Calculated properties

Task: estimate the vdW-DF-cx result for Ru2Rh (space group P63/mmc).
Answer: near-Fermi-level density of states (DOS, window half-width ≈ 0.2 eV) 0.984 states/eV per atom

Q: What does hybrid DFT (HSE06) give for Hf2Mo (space group Cmcm, orthorhombic) (under uniaxial strain of +2% in the [010] direction)?
A: The near-Fermi-level density of states (DOS, window half-width ≈ 0.2 eV) is 0.789 states/eV per atom, the strain energy is 4.054 meV per atom and the axial stress under uniaxial loading (tensile positive) is 3.320 GPa.

Task: estimate the HISS result for platinum monoboride (PtB) (space group Pnma, orthorhombic).
Answer: near-Fermi-level density of states (DOS, window half-width ≈ 0.2 eV) 0.124 states/eV per atom

Task: estimate the HSE12s result for NbVN2 (space group Imm2) (-1.2% uniaxial strain along [001]).
Answer: near-Fermi-level density of states (DOS, window half-width ≈ 0.2 eV) 0.046 states/eV per atom

Task: estimate the DFT (LDA) result for Ti4WC4 (space group I4/m, tetragonal).
Answer: near-Fermi-level density of states (DOS, window half-width ≈ 0.2 eV) 0.443 states/eV per atom

Task: estimate the TM result for NbHfCN (space group R3m, rhombohedral).
Answer: near-Fermi-level density of states (DOS, window half-width ≈ 0.2 eV) 0.334 states/eV per atom and mean magnitude of the group velocity on the Fermi surface 6.650 10⁵ m/s

Task: estimate the DFT (r2SCAN) result for CoPt8 (space group I4/mmm, tetragonal) (under 5 GPa pressure) (remark: doubtful: two programs disagree under PBEsol).
Answer: near-Fermi-level density of states (DOS, window half-width ≈ 0.2 eV) 1.018 states/eV per atom

Q: What does DFT-PBEsol give for WAlO4 (space group Cmmm) (+2% biaxial strain in the (001) plane)?
A: The near-Fermi-level density of states (DOS, window half-width ≈ 0.2 eV) is 0.227 states/eV per atom, the strain energy is 12.29 meV per atom and the avg. in-plane stress (+ = tension) is 9.659 GPa.

Task: estimate the DFT (LDA) result for CSi9 (space group Imm2, orthorhombic).
Answer: near-Fermi-level density of states (DOS, window half-width ≈ 0.2 eV) 0.039 states/eV per atom

Task: estimate the DFT-PBEsol result for Sc3CoPd2 (space group P4/mmm, tetragonal).
Answer: near-Fermi-level density of states (DOS, window half-width ≈ 0.2 eV) 0.568 states/eV per atom, spin polarisation in the vicinity of the Fermi level 6.00 % and largest local magnetic moment (spin contribution) 0.582 μB

Q: What does hybrid DFT (HSE06) give for TiPtPd2 (space group Cmcm, orthorhombic) (with the lattice vectors of TiPtNi2)?
A: The near-Fermi-level density of states (DOS, window half-width ≈ 0.2 eV) is 0.221 states/eV per atom.

Task: estimate the HISS+SOC result for La2AuSi (space group Amm2).
Answer: near-Fermi-level density of states (DOS, window half-width ≈ 0.2 eV) 0.655 states/eV per atom and mean magnitude of the group velocity on the Fermi surface 3.028 10⁵ m/s

Task: estimate the hybrid DFT (HSE06) result for MgAgInSn (space group P3m1, trigonal) (with the lattice vectors of MgPdInSn).
Answer: near-Fermi-level density of states (DOS, window half-width ≈ 0.2 eV) 0.213 states/eV per atom and mean magnitude of the group velocity on the Fermi surface 10.93 10⁵ m/s

Q: What does hybrid DFT (HSE06) give for NbRuAl2 (space group P4/mmm, tetragonal)?
A: The near-Fermi-level density of states (DOS, window half-width ≈ 0.2 eV) is 0.322 states/eV per atom, the mean magnitude of the group velocity on the Fermi surface is 6.056 10⁵ m/s, the Hill shear modulus is 110.8 GPa, the Hill-averaged Young's modulus is 276.3 GPa, the second-order elastic constant C11 is 349.8 GPa and the second-order elastic constant C12 is 103.8 GPa.

Q: What does sX-LDA give for ScZr3 (space group Pmm2, orthorhombic) (remark: doubtful: the average over energy may be far from the value at the Fermi level itself, and can even change the other way)?
A: The near-Fermi-level density of states (DOS, window half-width ≈ 0.2 eV) is 0.708 states/eV per atom and the mean magnitude of the group velocity on the Fermi surface is 3.101 10⁵ m/s.

Task: estimate the WC result for CoMn3Ni4 (space group P4/mmm, tetragonal) (remark: not the ground state).
Answer: near-Fermi-level density of states (DOS, window half-width ≈ 0.2 eV) 1.293 states/eV per atom, spin polarisation in the vicinity of the Fermi level 13.81 % and largest local magnetic moment (spin contribution) 1.843 μB

Q: What does HSEsol give for K3NaN4F2 (space group Cm, monoclinic)?
A: The near-Fermi-level density of states (DOS, window half-width ≈ 0.2 eV) is 0.335 states/eV per atom.

Task: estimate the DFT (LDA) result for Ba2CoAuN (space group P4/mmm, tetragonal).
Answer: near-Fermi-level density of states (DOS, window half-width ≈ 0.2 eV) 0.428 states/eV per atom

Task: estimate the HISS result for Zr2Ag2GaAl (space group P-6m2).
Answer: near-Fermi-level density of states (DOS, window half-width ≈ 0.2 eV) 0.638 states/eV per atom

Task: estimate the optB86b-vdW result for BaAu2InSn (space group I-4m2, tetragonal).
Answer: near-Fermi-level density of states (DOS, window half-width ≈ 0.2 eV) 0.484 states/eV per atom

Task: estimate the v2-sregTM result for Pd2LiSn (space group Fm-3m, cubic).
Answer: near-Fermi-level density of states (DOS, window half-width ≈ 0.2 eV) 0.399 states/eV per atom and mean magnitude of the group velocity on the Fermi surface 8.703 10⁵ m/s

Task: estimate the DFT (r2SCAN) result for MgY3O (space group Pm-3m, cubic) (with the lattice vectors of MgSc3O).
Answer: near-Fermi-level density of states (DOS, window half-width ≈ 0.2 eV) 0.507 states/eV per atom

Q: What does DFT-PBEsol give for GaSi2Ge (space group R3m, rhombohedral)?
A: The near-Fermi-level density of states (DOS, window half-width ≈ 0.2 eV) is 0.380 states/eV per atom, the mean magnitude of the group velocity on the Fermi surface is 10.42 10⁵ m/s, the Hill shear modulus is 21.39 GPa, the Hill-averaged Young's modulus is 58.84 GPa, the second-order elastic constant C11 is 108.9 GPa and the second-order elastic constant C12 is 54.11 GPa.

Task: estimate the DFT (LDA) result for ordered In0.25Al0.75 (space group Cmmm, orthorhombic).
Answer: near-Fermi-level density of states (DOS, window half-width ≈ 0.2 eV) 0.419 states/eV per atom